[B3LYP-D4/C-PCM] third transition state in the aqueous cleavage of the Si-N bond of Si(NH2)2F-NHSiH3 (a cluster model of silicon nitride) by water (helped by NH4⁺), 3 further explicit waters, etchant at 1 mol/L, associative path; at this point: 2 H transfers: Si–N_LG distance (LG: leaving group) = 1.721 Å, imaginary frequency magnitude = 970 cm⁻¹
[B3LYP-D4/C-PCM] the first intermediate in the aqueous cleavage of the Si-N bond of Si(NH2)2(OH)-NHSiH3 (a cluster model of silicon nitride) by H2O2 (keeping its O-O bond), 3 further explicit waters, etchant at 1 mol/L, associative path; at this point: adduct: Si–N_LG distance (LG: leaving group) = 1.733 Å
[ωB97X-D3(BJ)] gaseous Si(NHMe)⁺, singlet, cation of: (methylamido)silicon: internuclear separation R(Si–N) = 1.642 Å
[B3LYP-D4/C-PCM] the third transition state in the aqueous cleavage of the Si-N bond of Si(CH3)2(NH2)-NHSiH3 (a cluster model of SiCN) by HF with H3O⁺, 3 further explicit waters, etchant at 1 mol/L, its parts already together, associative path; at this point: Si-N breaks: Si–N_LG distance (LG: leaving group) = 2.549 Å, imaginary frequency magnitude = 73 cm⁻¹